DFT results

Fe₇Pt₂Ni₅ (#123); LDA; total magnetic moment per atom 1.5 μB per atom